crystal	space group	system	functional	remark	result
Cs₈PdI₆ (cesium palladium iodide)	I4/mmm, No. 139	(311) face	r²SCAN+rVV10	-	surface energy σ 0.23 J/m^2
Bi₃Al₃W₂Se₁₃ (bismuth aluminum tungsten selenide)	P312, No. 149	(0001) face	r²SCAN+rVV10	-	surface energy σ 0.13 J/m^2
Mg₁₅SnAs₈N₂₄	P1, No. 1	-	r²SCANh	-	V/N 12.1 A^3/atom
In₁₄Ga₁₃As₂P₂₇	R3, No. 146	-	r²SCANh	-	V/N 23.1 A^3/atom
ordered In₀.₂₅Al₀.₇₅P	Pmc2₁, No. 26	-	r2SCAN meta-GGA	-	density 3.06 g/cm³; cohesive energy (E_coh) 3.98 eV atom⁻¹
Pd₃S₂ (palladium sulfide)	R32, No. 155	-	r2SCAN meta-GGA	-	K0 113 GPa
Lu2Te3	C2/m	-	HSE06 hybrid DFT	-	computed minimum vertical gap between the valence and conduction bands 2.10 eV; computed SOC-corrected band gap 1.11 eV
Na₂Tl₅Ag₃Mg₂Hg₂S₁₄(80-1) surface	C2/m, No. 12	-	r2SCAN meta-GGA	-	surface energy σ 0.29 J/m^2
LiY₂AsO₆	P2₁/c, No. 14	neutral oxygen vacancy defect (v_O)	r2SCAN meta-GGA	-	net moment change per monovacancy (ΔM_vac) 0.00 μB
TaMoO₄ (tantalum molybdenum oxide)	Pbcn, No. 60	(001) face	r2SCAN meta-GGA	on (001), next to Mo, O and Ta	Ea(H₂* dissociation, r2SCAN) 0.60 eV; activation barrier Ea for dissociative adsorption of H₂(g) calculated with the r2SCAN functional 0.22 eV; ETS for H₂ dissociation in r2SCAN 0.22 eV
Hf₅TaC₄ (hafnium tantalum carbide)	C2/m, No. 12	(100) face	r2SCAN meta-GGA	-	E_vac − EF 3.37 eV
ordered Mg₀.₅Zn₀.₅As₂	P222₁, No. 17	-	r2SCAN meta-GGA	-	K0 48 GPa
Ca2Pd3O5	Cccm	-	r2SCAN meta-GGA	-	magnetic moment 0.00 μB per atom
CdZn2S3	Cmc21	Li on Zn's site	the study of a defect (r²SCAN, against HSE06's band edges, with one trapped carrier's self-interaction removed)	-	defect formation energy at mid-gap under the most favorable growth conditions 0.06 eV
BaPd₂Si₂ (barium palladium silicide)	P4/mmm, No. 123	(111) face	r2SCAN meta-GGA	-	E_vac − EF 3.34 eV
Fe2Pd7	Fmmm	-	r2SCAN meta-GGA	-	magnetic moment 1.01 μB per atom